Computed values

[RPBE at r²SCAN's lattice] gallium(III) phosphide, H in an interstitial position adjacent to H in an interstitial position, charge state 0, D_2d symmetry: d(H–H) at the defect (64-site cell, 1 k-point) = 0.755 Å